| Crystal | Symmetry | Theory | Formation energy [eV per atom] |
|---|---|---|---|
| ZrPb | P4/mmm | r²SCAN | -0.2 |
| K3Be2F7 | C2 | r²SCAN+rVV10 | -3.4 |